Computed values

We ran B2GP-PLYP-D3(BJ)//ωB97X-D3(BJ) on gaseous Si(NCO) (name: (isocyanato)silicon) (remark: not checked against measurements) and found that its vertical ionization potential is 7.04 eV, its IP_ad is 6.87 eV, its electron affinity (vertical) is 1.06 eV, its AEA is 1.22 eV and its vertical detachment energy of the anion is 1.36 eV.